Computed values

Crystal  Case  Theory  Remark  Formation energy per atom relative to the bulk metal [eV]  E_bind per atom, free-atom reference (positive = stable) [eV]
W_2 on H-terminated Si(100)-(2×1), one H per dimer atom  lowest-energy motif found, surface reactions not excluded  rev-vdW-DF2  the same calculation in r2SCAN+rVV10 missed its lab check; it reacts with the surface, and a lower structure may well be missing  2.86  5.87